Compound; Symmetry; System; Theory; Volume [Å³/atom]
cubic Ba6SnO8; Fm-3m, No. 225; -3% biaxial strain in the (001) plane; PET-MAD-S 1.6 (machine-learned potential); 20.0
tetragonal Pb2TiO4; I4/mmm, No. 139; -; MACE-MPA-0 (machine-learned potential); 14.5